First-principles data

Within r²SCAN with HSE06 band edges, W_Cu in copper(I) oxide (Pn-3m) (remark: a charge may not be stable) is found to have a zero phonon line (hole capture at charge 0) of 1.21 eV, a relaxation energy (hole capture at charge 0) of 0.22 eV, a mean phonon energy (hole capture at charge 0) of 20 meV, a classical barrier to nonradiative capture (hole capture at charge 0) of 1.10 eV and an emission width at 300 K (hole capture at charge 0) of 0.26 eV.
Within r²SCAN with HSE06 band edges, Zr_Hf in zircon-type hafnium silicate (remark: may be too deep) is found to have a zero phonon line (hole capture at charge -1) of 6.50 eV, a relaxation energy (hole capture at charge -1) of 0.70 eV, a mean phonon energy (hole capture at charge -1) of 92 meV, a lower bound on the Huang Rhys factor (hole capture at charge -1) of 7.6, a classical barrier to nonradiative capture (hole capture at charge -1) of 12.05 eV and an emission width at 300 K (hole capture at charge -1) of 0.62 eV.
Within r²SCAN with HSE06 band edges + a polaron self-interaction correction, Ga_Si in sinoite (disilicon dinitride oxide) (remark: this method missed its lab check on levels) is found to have a zero phonon line (electron capture at charge 0) of 5.19 eV, a relaxation energy (electron capture at charge 0) of 0.99 eV, a mean phonon energy (electron capture at charge 0) of 92 meV, a lower bound on the Huang Rhys factor (electron capture at charge 0) of 10.7, a classical barrier to nonradiative capture (electron capture at charge 0) of 4.48 eV and an emission width at 300 K (electron capture at charge 0) of 0.73 eV.
Br_O in monoclinic hafnia (P2₁/c) (substitutional on Wyckoff letter e (multiplicity 4), CN(Hf) = 3, CN(O) = 1, overall mean neighbour distance 2.19 Å) was studied in DFT-HSE06 (remark: this method missed its lab check on levels), where its zero phonon line (hole capture at charge 0) equals 5.20 eV, its relaxation energy (hole capture at charge 0) equals 0.87 eV, its mean phonon energy (hole capture at charge 0) equals 64 meV, its lower bound on the Huang Rhys factor (hole capture at charge 0) equals 13.6, its classical barrier to nonradiative capture (hole capture at charge 0) equals 5.43 eV and its emission peak if radiative (hole capture at charge 0) equals 4.34 eV.